Simulation summary

- Ru-Rh compound RuRh5 (space group P4/mmm): r2SCAN shear modulus 175 GPa, Young's modulus 438 GPa, Poisson ratio 0.25, density 12.5 g/cm³, hydrostatic bulk modulus 291 GPa, universal anisotropy index 0.24
- palladium aluminum antimonide Pd5AlSb (space group P4/mmm): r2SCAN shear modulus 60.8 GPa, Young's modulus 162 GPa, Poisson ratio 0.33, density 9.83 g/cm³, hydrostatic bulk modulus 158 GPa, universal anisotropy index 0.72